Calculated properties

When cubic La₄MgCo(110) [F-43m] (outermost layer 2 La (out of 5 La), subsurface Co, 3 La (out of 5 La) and Mg) is calculated with r2SCAN, the tensile surface stress averaged over directions is 0.3 N/m. We ran r²SCAN+rVV10 on trigonal GaGeSb(0001) [P-3m1] (outermost layer Ga, subsurface Sb) and found that its tensile surface stress averaged over directions is 0.3 N/m. When tetragonal NiRh₄Al₃(101) [P4/mmm] (outermost layer a half-occupied layer of Al, subsurface 2 Rh) is calculated with r2SCAN, the tensile surface stress averaged over directions is 1.5 N/m. We ran r2SCAN on the (101) surface of La10S19 [P42/n] (ending in half a plane of S over LaS) and found that its tensile surface stress averaged over directions is 0.2 N/m. When orthorhombic Sc₂SbSe(101) [Pnma] (outermost layer Se, subsurface Sc) is calculated with r2SCAN, the tensile surface stress averaged over directions is 0.9 N/m. We ran r2SCAN on tetragonal U₂SbN₂(101) [I4/mmm] (outermost layer U, subsurface N) and found that its tensile surface stress averaged over directions is 0.8 N/m. When the (100) surface of Ba2Ni2ClF7 [P21/m] (ending in 2 F over 2 F and Ba) is calculated with r²SCAN+U, the tensile surface stress averaged over directions is 0.7 N/m. We ran r²SCAN+rVV10 on orthorhombic LaScC(012) [Pmmn] (outermost layer LaSc, subsurface C) and found that its tensile surface stress averaged over directions is 0.6 N/m. When cubic NaPb₃(111) [Pm-3m] (outermost layer NaPb₃, subsurface NaPb₃) is calculated with r2SCAN, the tensile surface stress averaged over directions is 0.1 N/m. We ran r²SCAN+rVV10 on monoclinic SrLaI₄(11-1) [C2/c] (outermost layer I, subsurface I and La) and found that its tensile surface stress averaged over directions is 0.3 N/m. We ran r2SCAN on monoclinic PdSe₂(001) (outermost layer Se, subsurface Pd) and found that its tensile surface stress averaged over directions is 0.7 N/m. When monoclinic Ca₃Ru₂O₇(010) [P2/c] (outermost layer 2 O, subsurface 2 O and 2 Ca) is calculated with r2SCAN, the tensile surface stress averaged over directions is -0.5 N/m. When hexagonal ZrP(10-10) (outermost layer P (out of Zr₂P), subsurface 2 Zr (out of Zr₂P) and 2 P) is calculated with r2SCAN, the tensile surface stress averaged over directions is 0.7 N/m. We ran r2SCAN on trigonal V₁₀Si₆C(0001) [P-31m] (outermost layer a half-occupied layer of V, subsurface V₃Si₃) and found that its tensile surface stress averaged over directions is 2.3 N/m. We ran r²SCAN+rVV10 on rhombohedral Sb₂Te₃(01-111) [R-3m] (outermost layer Te (out of SbTe), subsurface Sb (out of SbTe) and Te) and found that its tensile surface stress averaged over directions is 0.1 N/m. We ran r²SCAN+rVV10 on orthorhombic Ba₆BiSe₄(100) [Cmcm] (outermost layer 0.5 Bi (out of Ba₆BiSe₄), subsurface Ba₆Bi₀.₅Se₄ (out of Ba₆BiSe₄) and Ba₆BiSe₄) and found that its tensile surface stress averaged over directions is 0.2 N/m. When monoclinic Sc₈C₂N₃(110) [C2/m] (outermost layer 2 Sc, subsurface CN) is calculated with r2SCAN, the tensile surface stress averaged over directions is 1.1 N/m. We ran r2SCAN on the (0001) surface of Sr2CaAg2Al7 [R-3m] (ending in half a plane of Al over Sr) and found that its tensile surface stress averaged over directions is 1.8 N/m. We ran r2SCAN on monoclinic Y₂IrGe₂(010) [C2/m] (outermost layer Y₂IrGe₂, subsurface Y₂IrGe₂) and found that its tensile surface stress averaged over directions is 0.9 N/m. When hexagonal La₅Pb₃(0001) [P6₃/mcm] (outermost layer a half-occupied layer of La, subsurface La₃Pb₃) is calculated with r2SCAN, the tensile surface stress averaged over directions is 0.3 N/m. We ran r2SCAN on tetragonal CaNiAl₆(102) [P4/mmm] (outermost layer Al, subsurface 2 Al) and found that its tensile surface stress averaged over directions is 0.5 N/m. We ran r2SCAN on half-Heusler ScPtSb(100) [F-43m] (outermost layer a half-occupied layer of Pt, subsurface ScSb) and found that its tensile surface stress averaged over directions is 0.5 N/m. When hexagonal WNiP₂(10-14) [P6₃/mmc] (outermost layer P, subsurface P and W₂Ni₂) is calculated with r2SCAN, the tensile surface stress averaged over directions is 4.1 N/m. When the (001) surface of La2Ru2Ga3 [P-1] (ending in Ga over La) is calculated with r2SCAN, the tensile surface stress averaged over directions is -0.5 N/m.